DFT results

According to r2SCAN and r2SCAN+rVV10, Mg3Si4O10(OH)2 (P-1) has a static dielectric constant of 5.3. Measurements on it find a static permittivity of 5 (talc, microwave or radio frequency).